Simulation summary

Calculations on Pb3Sn2Se2Te3 (I4mm) (+1.5% uniaxial strain along [110]) with PBE yield a lattice constant a of 4.539 Å, a lattice constant c of 32.08 Å, a density of 7.034 g/cm³, a mean distance to the nearest neighbour of 3.037 Å, a shortest distance from Sn to its first shell of neighbours of 3.042 Å and a longest distance from Sn to its first shell of neighbours of 3.356 Å.